Computed values

At the r²SCAN+rVV10 level, Pm-3m CsBr(110) on R-3m Cs2O(0001) shows a work of separation of 0.187 J/m², a shortest distance across of 3.77 Å and an interface dipole of -0.0434 eV.
At the r²SCAN+rVV10 level, Mo(110) on Al-ended Ti3AlC2(0001) (312 MAX structure) shows a work of separation of 4.16 J/m², a work of adhesion (at most twice the metal's surface energy) of 4.16 J/m², a contact angle of 76.4 degrees and a spacing of 2.19 Å.
According to r²SCAN+rVV10, a cubic V3Sn(110)/cubic BeS(110) stack (remark: this method failed a lab check: work of separation) has a work of separation of 2.52 J/m².
At the r²SCAN+rVV10 level, R-3m NaInSe2(10-11) on R-3m RbErS2(0001) shows a work of separation of 0.819 J/m², a shortest distance across of 2.68 Å and an interface dipole of 2.52 eV.
At the r²SCAN+rVV10 level, a hexagonal K3Bi(10-11)/triclinic In4Sn3O12(01-1) stack shows a work of separation of 0.997 J/m², a shortest distance across of 2.47 Å and an interface dipole of -2.90 eV.
At the r²SCAN+rVV10 level, a hexagonal MoS2(0001)/K2NiF4-type Ba2ZrS4(110) stack shows a work of separation of 0.219 J/m², a shortest distance across of 3.01 Å and an interface dipole of 0.182 eV.
According to r²SCAN+rVV10, a tetragonal WO3(001)/scheelite-type CaWO4(001) stack has a work of separation of 0.525 J/m², a shortest distance across of 2.36 Å and an interface dipole of -0.655 eV.
According to r²SCAN+rVV10, F-43m BN(110) on Fm-3m BaTe(100) has a work of separation of 0.389 J/m², a shortest distance across of 2.69 Å and an interface dipole of 0.660 eV.
At the r²SCAN+rVV10 level, a hexagonal close-packed Os(10-11)/cubic CoSi2(110) stack, lattice match 3 shows a work of separation of 5.04 J/m², a shortest distance across of 2.29 Å and a contact potential of 0.402 eV.
At the r²SCAN+rVV10 level, a hexagonal AlN(10-10)/tetragonal Ca3BN3(110) stack, lattice match 2 shows a work of separation of 1.42 J/m², a shortest distance across of 2.07 Å and an interface dipole of 1.65 eV.
At the r²SCAN+rVV10 level, a cubic Fe(110)/cubic FeCo(110) stack, lattice match 2 shows a work of separation of 5.43 J/m², a shortest distance across of 2.43 Å and a contact potential of 0.0303 eV.
According to r²SCAN+rVV10, a NaCl-type KH(100)/orthorhombic AlInN2(010) [wurtzite (10-10)] stack, lattice match 3 has a work of separation of 0.923 J/m², a shortest distance across of 1.88 Å and an interface dipole of -2.66 eV.
According to r²SCAN+rVV10, a bixbyite Lu2O3(110)/t-HfO2(100) stack has a work of separation of 3.35 J/m², a shortest distance across of 2.07 Å and an interface dipole of -0.856 eV.
At the r²SCAN+rVV10 level, a cubic NaCl(110)/yellow TlI(001) stack, lattice match 2 shows a work of separation of 0.358 J/m², a shortest distance across of 2.96 Å and an interface dipole of -0.0550 eV.
According to r²SCAN+rVV10, a bct In(101)/cubic Ge(111) stack, lattice match 3 (remark: this method failed a lab check: work of separation) has a work of separation of 1.38 J/m².
At the r²SCAN+rVV10 level, a cubic Ti2C(100)/cubic KCl(100) stack (remark: this method failed a lab check: work of separation) shows a work of separation of 0.472 J/m².
According to r²SCAN+rVV10, a cubic ZrRu(110)/trigonal Sb2Te(0001) stack has a work of separation of 1.95 J/m², a shortest distance across of 2.58 Å and a contact potential of -0.0470 eV.
According to r²SCAN+rVV10, a cubic Ir(110)/CsCl-type HoMg(110) stack, lattice match 2 has a work of separation of 5.13 J/m², a shortest distance across of 2.66 Å and a contact potential of 1.37 eV.
At the r²SCAN+rVV10 level, F-43m GaAs(110) on P31c Si3N4(10-10) shows a work of separation of 1.35 J/m², a shortest distance across of 1.91 Å and an interface dipole of 0.359 eV.
According to r²SCAN+rVV10, a zircon-type TaBO4(110)/TiO2(101) (P42/mnm) stack has a work of separation of 2.23 J/m², a shortest distance across of 1.85 Å and an interface dipole of 1.34 eV.
At the r²SCAN+rVV10 level, the Mo(110)/V2C(111) (ζ-Fe2N type) interface shows a work of separation of 4.53 J/m², a work of adhesion (at most twice the metal's surface energy) of 4.53 J/m², a contact angle of 69.8 degrees and a spacing of 1.59 Å.
At the r²SCAN+rVV10 level, a rhombohedral Al2O3(0001)/hexagonal WS2(0001) stack shows a work of separation of 0.431 J/m², a shortest distance across of 2.81 Å and an interface dipole of 0.640 eV.
At the r²SCAN+rVV10 level, a hexagonal NbN(10-10)/cubic Li2Te(111) stack, lattice match 2 (remark: this method failed a lab check: work of separation) shows a work of separation of 0.472 J/m².
According to r²SCAN+rVV10, an orthorhombic perovskite CaMnO3(001)/α-CaF2(110) stack has a work of separation of 0.947 J/m², a shortest distance across of 2.34 Å and an interface dipole of 1.18 eV.